{"compound": "tetragonal SrMg2P2", "space_group": "I4/mmm", "method": "r²SCAN", "orientationally averaged effective hole mass (harmonic average) [m₀]": 0.501}
{"compound": "Ni3Au", "space_group": "C2/m", "method": "PBEsol", "E_f [eV per atom]": 0.11}
{"compound": "KDyO2", "space_group": "R-3m", "method": "PBEsol", "computed VBM–CBM gap [eV]": 0.00}
{"compound": "Ga2GeTe", "space_group": "R-3m", "method": "WC", "computed VBM–CBM gap [eV]": 0.00}
{"compound": "tetragonal Cd4S2SeTe", "space_group": "I-4", "method": "revTPSS", "me* [m₀]": 0.09}
{"compound": "monoclinic Ba2Mg2BiSbH2", "space_group": "P2_1/m", "system": "2 + 2 superlattice", "method": "HSE06", "average bond length from Bi to its 4 closest atoms [Å]": 2.951, "average bond length from Sb to its 4 closest atoms [Å]": 2.897}
{"compound": "monoclinic Zr2CoNiGe2", "space_group": "P2_1/c", "system": "2 + 2 superlattice", "method": "PBEsol", "Debye temperature from elastic constants [K]": 445.9}
{"compound": "trigonal BaGaSb", "space_group": "P3m1", "method": "r²SCAN", "E_f [eV per atom]": -0.83}